DFT results

At the r²SCAN level, AsSe2 (C2) shows a density ρ of 4.46 g/cc, a decomposition energy (negative if stable) of 13 meV per atom and a cohesive energy of the solid of 2.75 eV/atom. According to r²SCAN, aluminum titanate (Pnma, #62) has a density ρ of 3.90 g/cc, a decomposition energy (negative if stable) of 298 meV per atom and a cohesive energy of the solid of 6.28 eV/atom. Experiment gives Al2TiO5 (Cmcm) a density of 3.68 g/cm³. According to r²SCANh, Ca2DyTaO6 (P21/c) has a density ρ of 6.63 g/cc and a decomposition energy (negative if stable) of 3 meV per atom. At the r²SCAN level, ZrNi5B2 (Immm, #71) shows a density ρ of 8.08 g/cc, a decomposition energy (negative if stable) of 22 meV per atom, a cohesive energy of the solid of 5.61 eV/atom and a DOS at E_F of 0.39 per eV per atom.